Simulation summary

transition-state theory on r2SCAN+rVV10 predicts that the reaction O-H* + HfCl4 → O-HfCl3* + HCl at a full inhibitor layer of acetic acid (bound by AcOH + OH* → C2H3O2* + H2O; 4.1 per nm²), less one molecule per cell, on amorphous MoO3 with 4.1 OH per nm² (a model of molybdenum's native oxide) (1.46 nm² cell, gas at 10 Pa) (remark: not checked against measurements; a structure isn't fully relaxed; from a constrained structure, not a true saddle; one patch of a glass that a learned potential made; the reference layer relaxed to a lower form; the true top may be higher; with estimated vibrations) has a log10 of the net rate per site in s⁻¹, ignoring competing reactions (150 °C) of 4.2, a log10 of the net rate per site in s⁻¹, ignoring competing reactions (250 °C) of 4.1 and a log10 of the net rate per site in s⁻¹, ignoring competing reactions (350 °C) of 4.0.